Computed values

Calculations on Cd2ScIn3O8 (space group R-3m) with WC (remark: doubtful: it includes the strain energy of another functional's geometry) yield an energy of mixing from CdIn2O4 and CdSc2O4 in the Fd-3m structure of 20.15 meV/atom.